crystal, symmetry, system, method, result
TaIrAl, I4mm, -, PET-OMat-S (machine-learned potential), volume 15.5 Å³ per atom
LaTeF, P63/mmc, -, GGA-PBEsol, bulk modulus 76 GPa
Rb2ZrClI5, I4mm, -, GGA-PBEsol, hole mass (harmonic mean over directions) 0.643 m_e; highest zone-centre vibration of the computed cell 310.9 cm⁻¹
CsLuS2O8, P-3m1, -, DFT-LDA, formation energy -2.46 eV per atom
K2MgCdP2, P-4m2, -, QSGW, calculated smallest direct gap 2.006 eV
BiSbS2F2, Pmn21, -, r2SCAN+D3(BJ), formation energy -1.36 eV per atom
ZrAgAl2, P4/mmm, -, PET-MAD-S 1.6 (machine-learned potential), elastic constant C44 70.19 GPa; Poisson's ratio (Hill average) 0.265; longitudinal speed of sound in a polycrystal 5.337 km/s; transverse speed of sound in a polycrystal 3.018 km/s; elastic Debye temperature 384.2 K
Hf3PtS3Se5, P3m1, (0001) in-plane biaxial strain of +1%, r2SCAN+rVV10, strain normal to the (0001) plane -0.688 %